First-principles data

BaCuSn (space group No. 44), using the BaAgSn cell parameters by rev-vdW-DF2 -> density of states within about 0.2 eV of the Fermi energy 0.300 states/eV per atom
MgTiAuPd (space group No. 216) by r2SCAN+SOC -> formation enthalpy -0.58 eV/atom